1. GaSb in Pa3̄, No. 205, at 2 GPa: PBEsol density 6.339 g/cm³, mean distance to the nearest neighbour 2.627 Å, shortest distance from Ga to another atom 2.627 Å; vs expt.: GaSb (F-43m) at ambient pressure: density 5.6137 g/cm³ (single crystal, 298 K)
2. CuCaOTe in Pmmm, No. 47: PBEsol density 4.632 g/cm³, mean distance to the nearest neighbour 2.354 Å, lattice constant a 3.898 Å, lattice constant b 4.424 Å, lattice constant c 5.139 Å, mean distance from the Te site to its 2 nearest neighbours 2.570 Å
3. stannite ZnCu₂GeS₄: r²SCAN density 4.411 g/cm³, mean distance to the nearest neighbour 2.273 Å, lattice constant a 5.279 Å, lattice constant c 10.63 Å, mean distance from the S site to its 4 nearest neighbours 2.291 Å; vs expt.: density 4.354 g/cm³ (stannite, 300 K, X-ray), a = 5.342, c = 10.513 Å (stannite, 300 K)
4. Zn₃S₂Se in P3m1, No. 156: PBEsol density 4.633 g/cm³, mean distance to the nearest neighbour 2.337 Å, lattice constant a 3.855 Å, lattice constant c 9.450 Å, mean distance from the Zn site to its 4 nearest neighbours 2.362 Å
5. PbC₃ in P4̄m2, No. 115: PBE density 8.215 g/cm³, mean distance to the nearest neighbour 1.867 Å, lattice constant a 2.733 Å, lattice constant c 6.582 Å, mean distance from the Pb site to its 4 nearest neighbours 2.733 Å
6. AuGe2 in Fm-3m: PBEsol density 9.467 g/cm³, mean distance to the nearest neighbour 2.691 Å, lattice constant a 6.215 Å, mean distance from the Ge site to its 4 nearest neighbours 2.691 Å
7. Ga4SnO8 in C2/m: PBEsol density 5.763 g/cm³, mean distance to the nearest neighbour 1.892 Å, lattice constant a 12.16 Å, lattice constant b 3.104 Å, lattice constant c 9.607 Å, β of the conventional cell 123.3 °
8. chalcopyrite AlCuS₂: PBE density 3.419 g/cm³, mean distance to the nearest neighbour 2.291 Å, lattice constant a 5.336 Å, lattice constant c 10.55 Å, mean distance from the Al site to its 4 nearest neighbours 2.280 Å; vs expt.: density 3.45 g/cm³, a = 5.32, c = 10.43 Å (chalcopyrite, 298 K)
9. TiCdO₃ in R3c, No. 161: PBEsol density 6.177 g/cm³, mean distance to the nearest neighbour 1.935 Å, lattice constant a 5.334 Å, lattice constant c 13.63 Å, mean distance from the Ti site to its 6 nearest neighbours 1.984 Å; vs expt.: TiCdO3 (orthorhombic, Pnma): density 6.5 g/cm³ (298 K)
10. ordered Ge₀.₂₅Si₀.₇₅ in P3m1, No. 156: PBE density 3.082 g/cm³, mean distance to the nearest neighbour 2.385 Å, lattice constant a 3.895 Å, lattice constant c 6.434 Å, mean distance from the Ge site to its 4 nearest neighbours 2.409 Å
11. SbNbTe₄ in Cmmm, No. 65: LDA density 6.321 g/cm³, mean distance to the nearest neighbour 2.770 Å, lattice constant a 9.854 Å, lattice constant b 9.858 Å, lattice constant c 3.922 Å, mean distance from the Te site to its 3 nearest neighbours 2.852 Å
12. In₂GaAs₃ in P3m1, No. 156: r²SCAN density 5.454 g/cm³, mean distance to the nearest neighbour 2.547 Å, lattice constant a 4.218 Å, lattice constant c 10.36 Å, mean distance from the In site to its 4 nearest neighbours 2.618 Å